First-principles data

## oxygen vacancy in amorphous In–Ga–Zn–O (In:Ga:Zn = 2:1:1), 31 sampled electron trap sites, E_F at the CBM
HSE06 (relaxed in HSE06) results
remark: a learned potential made the glass; not checked against measurements
proportion of sites with equilibrium charge state +2: 68 %
proportion of sites with equilibrium charge state 0: 32 %

## MgCu2-type Al2Lu, (001) single crystal, in-plane transport perpendicular to [110], fully diffuse surface scattering (p = 0)
r2SCAN + a Boltzmann size-effect model results
remark: not checked against measurements; its bulk resistivity comes from a calculation that missed its lab check
295 K resistivity of a square nanowire, 5 nm × 5 nm cross-section: 49.0 μΩ-cm
295 K resistivity of a square nanowire, 10 nm × 10 nm cross-section: 34.6 μΩ-cm
295 K resistivity of a square nanowire, 20 nm × 20 nm cross-section: 27.3 μΩ-cm

## one additional N atom incorporated in an amorphous MoN matrix, single-cell value, strongest binding site, Mo neighbor distances 1.92/1.93/2.26 Å, w/o ZPE
RPBE on rescaled r2SCAN geometries results
remark: not checked against measurements; a most stable site has a host atom moved to another place, and a lower one may have been missed; a learned potential made the glass
E_sol (most stable site, per atom, vs. N2 gas): -0.11 eV

## the reaction SiBr* + H* → HBr* + Si* on Si-terminated TaSi2(10-12)
RPBE//rev-vdW-DF2 results
remark: not checked against measurements
reaction energy with each species adsorbed separately: 1.21 eV